| Compound | Symmetry | Functional | Energy to give off solid Sb [eV per Sb atom] |
|---|---|---|---|
| orthorhombic Ba₂MgSb₂ | Ibam | r²SCAN+rVV10 | 2.23 |